First-principles data

Within PET-MAD-S 1.6 (machine-learned potential), Pd₆MgSc in P4/mmm, No. 123 is found to have a G_VRH of 50.97 GPa, an E_VRH of 135.3 GPa, a stiffness matrix element C11 of 171.5 GPa, a stiffness matrix element C12 of 111.9 GPa, a stiffness matrix element C13 of 110.7 GPa and a stiffness matrix element C33 of 168.3 GPa.

Within GGA-PBEsol, SnAgNaMgS₄ in I4̄, No. 82 (+0.8% [001] uniaxial strain) is found to have a mean atomic volume of 24.5 Å^3/atom.

HgZnSSe in Cc, No. 9 was studied in Stillinger-Weber (force field), where its B0 equals 70 GPa.

Al₄Se₃S₃ in P1, No. 1 was studied in r²SCAN, where its heat of formation equals -1.13 eV/atom.

Within r²SCAN, AgNi₂W in P4/mmm, No. 123 is found to have a density ρ of 12.66 g cm⁻³, an average distance from each atom to its closest neighbor of 2.615 Å, a lattice parameter a of 2.696 Å, a c-axis length of 7.381 Å and an Ag-site bond length averaged over the 12 nearest neighbours of 2.712 Å.

Within SevenNet-0 (machine-learned potential), Mg₂Ba₂As₂O in I4/mmm, No. 139 (remark: doubtful: it relaxed to a cell whose proportions differ from the given one's by over 8%) is found to have a G_VRH of 27.61 GPa, an E_VRH of 72.49 GPa, a stiffness matrix element C11 of 87.30 GPa, a stiffness matrix element C12 of 57.10 GPa, a stiffness matrix element C13 of 44.62 GPa and a stiffness matrix element C33 of 114.6 GPa.

Within PBE0, ScSH in P6̄m2, No. 187 is found to have a mean atomic volume of 12.3 Å^3/atom.

YMg₂ in I4/mmm, No. 139 was studied in GGA-PBEsol, where its lowest q = 0 optical phonon frequency ν_opt (minus sign if imaginary) equals 155.8 cm-1, its ab-plane electron-phonon resistivity at 300 K equals 20.02 μΩ·cm, its phonon-limited electrical resistivity ρc at 300 K equals 30.55 μΩ·cm, its dimensionless electron–phonon coupling λel-ph equals 0.412 and its mean free path of electrons at 300 K equals 5.563 nm.

In2Ga4PBi5 in P3m1 was studied in r²SCAN, where its heat of formation equals -0.05 eV/atom.

Within r²SCAN, Al₃GaHf₂ in R3̄m, No. 166 is found to have a mean atomic volume of 16.9 Å^3/atom.

Within HSE, ZnRuBa₂O₆ in Fm3̄m, No. 225 (+2% [111] uniaxial strain) (remark: not the ground state) is found to have a net magnetic moment μ of 0.20 μ_B/atom.

Within r²SCAN, CuZrGe in P6̄2m, No. 189 is found to have a heat of formation of -0.57 eV/atom.